Simulation summary

Crystal, Functional, Remark, Result
Rh(CH3)F5* dissociation into RhF5* and CH3* on the Al/Rh-terminated RhAl(110) surface, r²SCAN+rVV10//rev-vdW-DF2, "the same calculation in rev-vdW-DF2 missed its lab check; the barrier may be far too high, as the path may not begin at the reactant's lowest pose; only an estimate, as no saddle converged", activation barrier relative to the adsorbed reactant 0.31 eV
CH2C(C)CC(CH)CH2(ads) → CH2C(C)CC(CH)CH(ads) + H(ads) on the Ru(10-15) surface, r²SCAN+rVV10//rev-vdW-DF2, the same calculation in rev-vdW-DF2 missed its lab check, activation barrier relative to the adsorbed reactant 1.11 eV
the reaction BOH* → OH* + B* on Mo(321), optB88-vdW//rev-vdW-DF2, the same calculation in rev-vdW-DF2 missed its lab check, activation barrier relative to the adsorbed reactant 0.64 eV
reaction Al(EtCp)(CH3)* → Al(EtCp)* + CH3* on Al-terminated RuAl(100), rev-vdW-DF2, this method missed its lab check, activation barrier relative to the adsorbed reactant 1.37 eV
"surface reaction AlClF2_ads → AlClF_ads + F_ads on CoAl(110), Al/Co termination", r²SCAN+rVV10//rev-vdW-DF2, the same calculation in rev-vdW-DF2 missed its lab check; the slab's lower magnetic state isn't used, activation barrier relative to the adsorbed reactant 0.75 eV; ETS − E(gas-phase reactant) -1.52 eV
CFO(ads) → CO(ads) + F(ads) on the Rh(111) surface, rev-vdW-DF2, this method missed its lab check; the saddle is mainly another motion than the bond's breaking, activation barrier relative to the adsorbed reactant 0.27 eV
the reaction Al(N(CH3)2)(Cp)* → Al(N(CH3)2)* + (Cp)* on Al-terminated Al3Ta(110), optB88-vdW//rev-vdW-DF2, the same calculation in rev-vdW-DF2 missed its lab check, activation barrier relative to the adsorbed reactant 1.26 eV
CHCO(ads) → CHC(ads) + O(ads) on the Ir(211) surface, r²SCAN+rVV10//rev-vdW-DF2, the same calculation in rev-vdW-DF2 missed its lab check, activation barrier relative to the adsorbed reactant 1.64 eV